Relaxed structures from a DFT study of CH adsorbed on Ir(100)

They can include metastable forms and reference structures, such as a clean host or a free molecule. Learned potentials proposed many of the starting structures, and made any amorphous part.

A slab (CHIr80), relaxed in rev-vdW-DF2 with the first 48 atoms held:
82
Lattice="10.9144 0 0 0 10.9144 0 0 0 22.5" pbc="T T F"
Ir 0 0 6
Ir 2.729 0 6
Ir 5.457 0 6
Ir 8.186 0 6
Ir 0 2.729 6
Ir 2.729 2.729 6
Ir 5.457 2.729 6
Ir 8.186 2.729 6
Ir 0 5.457 6
Ir 2.729 5.457 6
Ir 5.457 5.457 6
Ir 8.186 5.457 6
Ir 0 8.186 6
Ir 2.729 8.186 6
Ir 5.457 8.186 6
Ir 8.186 8.186 6
Ir 1.364 1.364 7.929
Ir 4.093 1.364 7.929
Ir 6.822 1.364 7.929
Ir 9.55 1.364 7.929
Ir 1.364 4.093 7.929
Ir 4.093 4.093 7.929
Ir 6.822 4.093 7.929
Ir 9.55 4.093 7.929
Ir 1.364 6.822 7.929
Ir 4.093 6.822 7.929
Ir 6.822 6.822 7.929
Ir 9.55 6.822 7.929
Ir 1.364 9.55 7.929
Ir 4.093 9.55 7.929
Ir 6.822 9.55 7.929
Ir 9.55 9.55 7.929
Ir 0 0 9.859
Ir 2.729 0 9.859
Ir 5.457 0 9.859
Ir 8.186 0 9.859
Ir 0 2.729 9.859
Ir 2.729 2.729 9.859
Ir 5.457 2.729 9.859
Ir 8.186 2.729 9.859
Ir 0 5.457 9.859
Ir 2.729 5.457 9.859
Ir 5.457 5.457 9.859
Ir 8.186 5.457 9.859
Ir 0 8.186 9.859
Ir 2.729 8.186 9.859
Ir 5.457 8.186 9.859
Ir 8.186 8.186 9.859
Ir 1.364 1.364 11.814
Ir 4.096 1.364 11.824
Ir 6.822 1.365 11.829
Ir 9.547 1.364 11.824
Ir 1.365 4.096 11.824
Ir 4.087 4.087 11.813
Ir 6.821 4.092 11.818
Ir 9.556 4.087 11.813
Ir 1.365 6.822 11.83
Ir 4.092 6.822 11.817
Ir 6.822 6.821 11.764
Ir 9.552 6.821 11.818
Ir 1.364 9.547 11.824
Ir 4.088 9.556 11.813
Ir 6.822 9.552 11.818
Ir 9.556 9.556 11.813
Ir 0 0 13.64
Ir 2.728 0 13.64
Ir 0 2.728 13.64
Ir 2.727 2.727 13.639
Ir 5.454 2.736 13.637
Ir 8.188 2.736 13.637
Ir 2.737 5.454 13.637
Ir 10.907 5.455 13.637
Ir 2.737 8.188 13.637
Ir 10.907 8.187 13.638
Ir 5.455 10.908 13.637
Ir 8.187 10.908 13.637
Ir 5.474 5.474 13.689
Ir 8.167 5.474 13.689
Ir 5.474 8.167 13.689
Ir 8.168 8.167 13.69
C 6.822 6.823 14.689
H 6.821 6.821 15.792

A slab (CHIr80), relaxed in rev-vdW-DF2 with the first 48 atoms held:
82
Lattice="10.9144 0 0 0 10.9144 0 0 0 22.5" pbc="T T F"
Ir 0 0 6
Ir 2.729 0 6
Ir 5.457 0 6
Ir 8.186 0 6
Ir 0 2.729 6
Ir 2.729 2.729 6
Ir 5.457 2.729 6
Ir 8.186 2.729 6
Ir 0 5.457 6
Ir 2.729 5.457 6
Ir 5.457 5.457 6
Ir 8.186 5.457 6
Ir 0 8.186 6
Ir 2.729 8.186 6
Ir 5.457 8.186 6
Ir 8.186 8.186 6
Ir 1.364 1.364 7.929
Ir 4.093 1.364 7.929
Ir 6.822 1.364 7.929
Ir 9.55 1.364 7.929
Ir 1.364 4.093 7.929
Ir 4.093 4.093 7.929
Ir 6.822 4.093 7.929
Ir 9.55 4.093 7.929
Ir 1.364 6.822 7.929
Ir 4.093 6.822 7.929
Ir 6.822 6.822 7.929
Ir 9.55 6.822 7.929
Ir 1.364 9.55 7.929
Ir 4.093 9.55 7.929
Ir 6.822 9.55 7.929
Ir 9.55 9.55 7.929
Ir 0 0 9.859
Ir 2.729 0 9.859
Ir 5.457 0 9.859
Ir 8.186 0 9.859
Ir 0 2.729 9.859
Ir 2.729 2.729 9.859
Ir 5.457 2.729 9.859
Ir 8.186 2.729 9.859
Ir 0 5.457 9.859
Ir 2.729 5.457 9.859
Ir 5.457 5.457 9.859
Ir 8.186 5.457 9.859
Ir 0 8.186 9.859
Ir 2.729 8.186 9.859
Ir 5.457 8.186 9.859
Ir 8.186 8.186 9.859
Ir 1.365 1.361 11.824
Ir 4.087 1.37 11.813
Ir 6.822 1.366 11.818
Ir 9.556 1.37 11.813
Ir 1.364 4.093 11.814
Ir 4.096 4.093 11.824
Ir 6.822 4.093 11.829
Ir 9.547 4.093 11.824
Ir 1.364 6.825 11.824
Ir 4.087 6.816 11.813
Ir 6.822 6.82 11.818
Ir 9.556 6.816 11.813
Ir 1.364 9.55 11.829
Ir 4.091 9.55 11.818
Ir 6.821 9.55 11.764
Ir 9.552 9.55 11.818
Ir 2.736 0.002 13.637
Ir 10.907 0.002 13.637
Ir 0.001 2.729 13.639
Ir 2.728 2.729 13.639
Ir 5.455 2.721 13.637
Ir 8.188 2.721 13.637
Ir 0.001 5.457 13.639
Ir 2.728 5.457 13.639
Ir 5.455 5.465 13.637
Ir 8.188 5.465 13.637
Ir 2.736 8.184 13.637
Ir 10.907 8.184 13.637
Ir 5.475 8.204 13.689
Ir 8.168 8.204 13.689
Ir 5.475 10.897 13.689
Ir 8.168 10.897 13.689
C 6.822 9.551 14.689
H 6.821 9.551 15.792
